DFT results

compound & space group & system & theory & remark & result \\
\hline
aqueous [Cu(C10H12N2O8)(H2O)]³⁻ & - & tetrahedral, singlet, ligand bound by 2 amine N and 1 carboxyl O; ligand, in any protonation state: ethylenediaminetetraacetate & B3LYP-D4/C-PCM with 12 explicit outer waters & - & ⟨r(Cu–O_carboxyl)⟩ 2.130 angstrom; mean Cu–N_amine distance 2.210 angstrom; mean Cu–O(water) bond distance 2.132 angstrom; number of hydrogen bonds accepted from the solute by outer-shell water molecules 0.00; number of solute–outer water hydrogen bonds with the solute as acceptor 13 \\
Si dangling bond (backed by three C) with P in place of the Si near the interface of SiO2 on the polar faces of 4H-SiC (model 3) & - & 0.7 Å inside 4H-SiC from interface 1, SiO₂/4H-SiC on the (0001) Si face & TASK & one site in one model; one charge is only metastable; the same calculation in HSE06 missed its lab check & ε(+2/+1) − E_VBM, 4H-SiC -0.38 eV \\
adsorbed O₃ on bare Ni(111) & - & undissociated, 1.20 molecules/nm² & r²SCAN+rVV10 & a lower site may have been missed; at best metastable, as a reacted form is lower in r2SCAN+rVV10 & Q_Bader(adsorbate), net -1.16 e; Δφ upon adsorption 0.46 eV; absolute net spin population of the adsorbate from Hirshfeld analysis 0.21 Bohr magnetons \\
the Σ83 (119)[1-10] symmetric tilt grain boundary in rock-salt MgO & - & - & DFT-HSE06 & from thin grains and few k-points, so it can be tenths of an eV off; the two grains' band edges are offset, which narrows the gap & calculated electronic band gap 3.82 eV; highest occupied state energy referenced to the bulk valence-band maximum 0.45 eV; lowest empty level relative to the bulk CBM -1.32 eV \\
decomposition of surface-bound SiH₂F to surface-bound SiH₂ and fluorine adatom on Mo(110) & - & - & RPBE//rev-vdW-DF2 & not checked against measurements & energy change of the surface reaction, each species adsorbed on its own 0.28 eV \\
the reaction Al(C2H5)* + H* → Al* + C2H6* on Al-terminated Al3Ta(110) & - & - & optB88-vdW//rev-vdW-DF2 & this method puts whole depositions too far uphill & energy change of the surface reaction, each species adsorbed on its own -0.64 eV \\
bare TiN(100) vs. a-Al₂O₃, σ(OH) = 7.2 nm⁻² & - & initial uptake of bis(cyclopentadienyl)dihydridomolybdenum after the inhibitor aniline (100 Pa; a layer with a one-molecule gap in each cell wherever it stays), at 10 Pa precursor & transition-state theory on r²SCAN+rVV10 (no better than guessing on published processes) & this method missed its lab check on sticking probabilities; first steps on ideal surfaces, not a film's selectivity; one patch of a glass that a learned potential made; the slab has a lower form; this approach missed its lab check on selectivity; uptake on TiN(100) is rough & log10 of the uptake rate on TiN(100) over that on Al₂O₃ at 150 °C -30.9 \\
alpha-quartz silica & P3₂21 & hydrogen in an interstitial position paired with fluorine in an interstitial position, spin magnetic moments of 1 and 0 μB in charge states -1 and -2, respectively & DFT-HSE06 & one charge is never the lowest (negative U); the pair isn't bound at some charges & E(-/2-) - E_VBM 5.28 eV; E_CBM - E(-/2-) 2.54 eV \\
the gas-phase reaction Si(CH3)3(N(CH3)2) → Si(CH2)(CH3)(N(CH3)2) + CH4 & - & - & transition-state theory on ωB97M-V//PBE0-D3(BJ) with Lindemann falloff & this method missed its lab check on main-group rates & log10 of the first-order rate constant in s⁻¹ at 300 °C under 100 Pa of N₂ -18.3 \\
*SiHOCH₃ → *SiOCH₃ + *H on TaSi₂(101̄2) (Si-terminated) & - & - & harmonic transition-state theory on optB88-vdW//rev-vdW-DF2 & the same calculation in rev-vdW-DF2 missed its lab check on barriers; the surface itself rearranges & 200 °C forward rate constant, log10(k/s⁻¹) 11.4; 300 °C forward rate constant, log10(k/s⁻¹) 11.7; 400 °C forward rate constant, log10(k/s⁻¹) 12.0 \\
substitutional N at the O site in amorphous InGaZnO₄ quenched at 3 K/ps & - & oxygen position formerly bound to one zinc (1.98 Å) and three indium atoms (2.15, 2.17, 2.19 Å) & DFT-r2SCAN & a learned potential made the glass; not checked against measurements, and a related check on crystals missed; the RPA puts such levels lower in energy; one site in one model & E_CBM - E(+/-) 0.74 eV \\
rutile tin dioxide & - & oxygen vacancy paired with a zinc-on-tin substitution, charge 0, atom: O with 2 Sn at 2.00 to 2.02 Å and 1 Zn at 2.10 Å, 2.1 Å from the defect & r²SCAN ΔSCF & such values missed their lab check & O 1s XPS chemical shift relative to the defect-free host -0.89 eV; O 1s BE shift due to initial-state effects, relative to the perfect lattice -0.85 eV; core-hole screening component of the oxygen 1s XPS chemical shift vs. the defect-free crystal -0.04 eV \\